Computed values

When H interstitial near the amorphous HfO2/amorphous In2O3 interface (6.8 Å inside a-In2O3 from interface 2, coordinated by 1 O (q = +1) or 2 In (q = -1)) is calculated with HSE06 (remark: one site in one model; one charge is only metastable; not converged with the cell's size; this method missed its lab check; includes rebonding), the E − EV of amorphous In2O3 for the vertical 0 → +1 transition is 0.31 eV, the structural relaxation energy after vertical charging, q = 0 to q = +1 is 5.64 eV and the ΔQ (+1/0) is 14.8 amu^½ Å.